First-principles data

r2SCAN gives CrTiN₂ [P4/mmm, tetragonal] a total magnetic moment per atom of 0.6 μB/atom.
r2SCAN gives AgRuO₄ [I-4, tetragonal] (remark: doubtful: it relaxed to a cell whose proportions differ from the given one's by over 8%) a total magnetic moment per atom of 0.2 μB/atom.